First-principles data

formula & space group & functional & formation energy [eV/atom] \\
\hline
LiBiV2O7 & C2 & PBEsol & -2.19 \\